DFT results

Q: What does r2SCAN meta-GGA give for the (211) facet of tetragonal Ta₂ReB₂ [P4/mbm, No. 127]?
A: The work function is 4.38 eV.

Task: estimate the r2SCAN meta-GGA result for the (221) facet of tetragonal Nb₄NiGe [P4/mcc, No. 124] (no spin).
Answer: work function 4.13 eV

Q: What does r2SCAN meta-GGA give for the (21-31) surface of LaAu2Al3 [P6/mmm]?
A: The work function is 4.10 eV.

Q: What does r2SCAN meta-GGA give for the (013) facet of orthorhombic RuAs [Pnma, No. 62]?
A: The work function is 5.00 eV.

Task: estimate the r2SCAN+rVV10 result for the (010) facet of orthorhombic Ru₂Si [Pnma, No. 62].
Answer: work function 4.89 eV

Task: estimate the r2SCAN meta-GGA result for the (011̄8) facet of rhombohedral In₂Ti₅N₃ [R3̄m, No. 166].
Answer: work function 3.42 eV

Task: estimate the r2SCAN meta-GGA result for the (11-1) surface of Fe5B2 [C2/c].
Answer: work function 4.28 eV

Q: What does r2SCAN meta-GGA give for the (110) facet of tetragonal Sc₅Ag₃ [P4/mmm, No. 123]?
A: The work function is 3.42 eV.

Q: What does r2SCAN meta-GGA give for the (112̄3) facet of rhombohedral MoB₃ [R3̄m, No. 166]?
A: The work function is 4.67 eV.

Task: estimate the r2SCAN meta-GGA result for the (101) facet of orthorhombic Nb₈Fe [Fmmm, No. 69] (no spin).
Answer: work function 3.88 eV

Task: estimate the r2SCAN meta-GGA result for the (111) surface of B2 MgAg [Pm-3m].
Answer: work function 3.78 eV

Q: What does r2SCAN meta-GGA give for the (001) facet of monoclinic Zr₆Co₂N [P2₁/c, No. 14] (no spin)?
A: The work function is 3.26 eV.

Task: estimate the r2SCAN meta-GGA result for the (121) surface of orthorhombic CaVO3 [Pnma].
Answer: work function 4.19 eV

Task: estimate the r2SCAN+rVV10 result for the (111) facet of tetragonal In₂SbTe [P4/mmm, No. 123].
Answer: work function 4.51 eV

Task: estimate the r2SCAN+rVV10 result for the (105) surface of ThOs2Si2 [I4/mmm].
Answer: work function 3.78 eV

Q: What does r2SCAN meta-GGA give for the (312) facet of tetragonal Ta₂Co [I4/mcm, No. 140] (no spin)?
A: The work function is 4.30 eV.